First-principles data

| compound | symmetry | case | functional | Eg (DMFT, paramagnetic) [eV] | DFT+DMFT mass enhancement factor | coefficient of the T-linear electronic heat capacity per formula unit in DMFT [mJ/(mol K²)] | DMFT persistent local moment [Bohr magnetons] | largest instantaneous local magnetic moment along one axis from DMFT [Bohr magnetons] |
|---|---|---|---|---|---|---|---|---|
| Nb8Fe7IrSb8 | F-43m | double counting: fixed, bands: pbesol, kelvin: 600 | PBEsol+DMFT at 600 K with a fixed double counting, paramagnetic | 0.0 | 1.11 | 15.0 | 0.08 | 1.68 |